Within SevenNet-l3i5 (machine-learned potential), CoIrNb [No. 194] is found to have a heat of formation of -0.40 eV per atom.